First-principles data

C40 VSi2
functional: HISS
density of states within about 0.2 eV of the Fermi level: 0.318 states/eV per atom

Si3C (P-4m2)
functional: DFT-PBEsol
density of states within about 0.2 eV of the Fermi level: 0.160 states/eV per atom
mean Fermi velocity: 4.223 10⁵ m/s
Drude plasma energy (mean over directions): 2.133 eV
Drude plasma energy (in the basal plane): 2.314 eV
resistivity times mean free path, ρλ (mean over directions): 51.41 10⁻¹⁶ Ω m²
resistivity times mean free path, ρλ (in the basal plane): 43.33 10⁻¹⁶ Ω m²

Zr2FeRh (P4/mmm)
functional: DFT (LDA)
density of states within about 0.2 eV of the Fermi level: 0.771 states/eV per atom
mean Fermi velocity: 3.805 10⁵ m/s
spin polarisation near the Fermi level: 25.81 %
largest spin moment on one atom: 0.894 μB

PtCoSi2 (P21)
functional: DFT-r2SCAN
density of states within about 0.2 eV of the Fermi level: 0.367 states/eV per atom

Sc2MoC2 (C2/c)
functional: optB88-vdW
density of states within about 0.2 eV of the Fermi level: 0.553 states/eV per atom

Fe5NiGa2 (I4/mmm), -1% biaxial strain in the (100) plane
functional: optB86b-vdW
density of states within about 0.2 eV of the Fermi level: 0.737 states/eV per atom
spin polarisation near the Fermi level: -45.44 %
largest spin moment on one atom: 2.364 μB

TiPtS3Te (P3m1)
functional: DFT-r2SCAN
density of states within about 0.2 eV of the Fermi level: 0.333 states/eV per atom

Ti6C (Cmmm)
functional: WC
density of states within about 0.2 eV of the Fermi level: 0.815 states/eV per atom

Li2HfZn3 (P4/mmm)
functional: DFT-HSE06
density of states within about 0.2 eV of the Fermi level: 0.392 states/eV per atom

V2W (I4/mmm), on the lattice of Ta2W
functional: r²SCAN+SOC
density of states within about 0.2 eV of the Fermi level: 1.484 states/eV per atom
mean Fermi velocity: 2.884 10⁵ m/s

PdGe (P213), at 15 GPa
functional: vdW-DF3-opt2
density of states within about 0.2 eV of the Fermi level: 0.317 states/eV per atom

Fe2Co (I4/mmm), at 16 GPa
functional: DFT-PBEsol
density of states within about 0.2 eV of the Fermi level: 0.685 states/eV per atom
mean Fermi velocity: 3.978 10⁵ m/s
spin polarisation near the Fermi level: -20.12 %
largest spin moment on one atom: 2.525 μB

RhPt5 (C2/m)
functional: r²SCAN+SOC
density of states within about 0.2 eV of the Fermi level: 1.684 states/eV per atom

Cr3N2 (R-3m), -2.4% uniaxial strain along [1-100], other dimensions held
functional: DFT (LDA)
density of states within about 0.2 eV of the Fermi level: 0.750 states/eV per atom

PtGeSi (Imm2)
functional: DFT-PBEsol
density of states within about 0.2 eV of the Fermi level: 0.404 states/eV per atom
mean Fermi velocity: 8.605 10⁵ m/s

MoIr (P-6m2)
functional: optB88-vdW
density of states within about 0.2 eV of the Fermi level: 0.793 states/eV per atom
mean Fermi velocity: 5.784 10⁵ m/s
Drude plasma energy (mean over directions): 7.405 eV
Drude plasma energy (in the basal plane): 7.534 eV
Drude plasma energy (along c): 7.139 eV
resistivity times mean free path, ρλ (mean over directions): 5.769 10⁻¹⁶ Ω m²

Ti4AuC2S (P-6m2)
functional: r²SCAN+D3(BJ)
density of states within about 0.2 eV of the Fermi level: 0.590 states/eV per atom

Zn2InSb2 (P-3m1)
functional: DFT-r2SCAN
density of states within about 0.2 eV of the Fermi level: 0.315 states/eV per atom
Drude plasma energy (mean over directions): 4.622 eV
Drude plasma energy (in the basal plane): 4.880 eV
Drude plasma energy (along c): 4.058 eV
resistivity times mean free path, ρλ (mean over directions): 19.72 10⁻¹⁶ Ω m²
resistivity times mean free path, ρλ (in the basal plane): 18.02 10⁻¹⁶ Ω m²

Ti2VC2 (R-3m)
functional: DFT (LDA)
density of states within about 0.2 eV of the Fermi level: 0.687 states/eV per atom

HfScAg8 (P4/m)
functional: DFT-PBEsol
density of states within about 0.2 eV of the Fermi level: 0.231 states/eV per atom
shear modulus (Hill average): 46.29 GPa
Young's modulus (Hill average): 123.5 GPa
elastic constant C11: 162.3 GPa
elastic constant C12: 94.16 GPa
elastic constant C13: 111.8 GPa

TaW2Mo5 (I4/mmm)
functional: r²SCAN+SOC
density of states within about 0.2 eV of the Fermi level: 0.437 states/eV per atom

CoB (Pnma)
functional: TPSS
density of states within about 0.2 eV of the Fermi level: 0.203 states/eV per atom
energy relative to the Cmcm structure: -24.39 meV/atom

EuAgBi (P6_3mc)
functional: DFT-PBEsol
remark: doubtful
density of states within about 0.2 eV of the Fermi level: 1.353 states/eV per atom

Ti4RhCu (Cmmm)
functional: optB86b-vdW
density of states within about 0.2 eV of the Fermi level: 0.551 states/eV per atom

LaAg2SnGe (I4mm)
functional: DFT-PBEsol
density of states within about 0.2 eV of the Fermi level: 0.246 states/eV per atom
shear modulus (Hill average): 40.66 GPa
Young's modulus (Hill average): 105.2 GPa
elastic constant C11: 132.1 GPa
elastic constant C12: 52.03 GPa
elastic constant C13: 66.55 GPa

ZrCu2Zn (Fm-3m)
functional: optB88-vdW
density of states within about 0.2 eV of the Fermi level: 0.359 states/eV per atom
mean Fermi velocity: 5.351 10⁵ m/s

Ba2IrNiO6 (Fm-3m), +1% biaxial strain in the (001) plane
functional: DFT (LDA)
density of states within about 0.2 eV of the Fermi level: 0.609 states/eV per atom
spin polarisation near the Fermi level: 25.49 %
largest spin moment on one atom: 1.553 μB

NiTeSe (P3m1)
functional: DFT-PBEsol
density of states within about 0.2 eV of the Fermi level: 0.481 states/eV per atom
mean Fermi velocity: 5.437 10⁵ m/s
Drude plasma energy (mean over directions): 4.923 eV
Drude plasma energy (in the basal plane): 5.019 eV
Drude plasma energy (along c): 4.726 eV
resistivity times mean free path, ρλ (mean over directions): 13.60 10⁻¹⁶ Ω m²

PdIn2SnBi (P3m1), on the lattice of CuIn2SnBi
functional: DFT-HSE06
remark: doubtful: a control may not isolate what it is meant to, or may not be quite as described
density of states within about 0.2 eV of the Fermi level: 0.416 states/eV per atom

MoCu4Al3 (P4/mmm)
functional: DFT-HSE06
density of states within about 0.2 eV of the Fermi level: 0.386 states/eV per atom
shear modulus (Hill average): 49.43 GPa
Young's modulus (Hill average): 132.9 GPa
elastic constant C11: 232.8 GPa
elastic constant C12: 68.94 GPa
elastic constant C13: 132.8 GPa

1T-TaSe2
functional: DFT-r2SCAN
density of states within about 0.2 eV of the Fermi level: 0.515 states/eV per atom
mean Fermi velocity: 5.247 10⁵ m/s

TiMo2B4 (Immm)
functional: DFT-HSE06
density of states within about 0.2 eV of the Fermi level: 0.280 states/eV per atom